{"compound": "atomic H adsorbed on Mo(110) precovered with 1.7 PhEt per nm²", "system": "1.75 nm² cell, PhEt: ethylbenzene", "method": "r²SCAN+rVV10//rev-vdW-DF2", "remark": "the same calculation in rev-vdW-DF2 missed its lab check on clean surfaces; the search may have missed a lower arrangement of the layer", "formation energy w.r.t. H2 gas [eV]": -0.81}
{"compound": "atomic hydrogen adsorbed on the Ru(0001) surface at a cyclopentadienyl precoverage of 1.3 nm⁻²", "system": "A = 1.59 nm²", "method": "r²SCAN+rVV10//rev-vdW-DF2", "remark": "the same calculation in rev-vdW-DF2 missed its lab check on clean surfaces", "formation energy w.r.t. H2 gas [eV]": -0.71}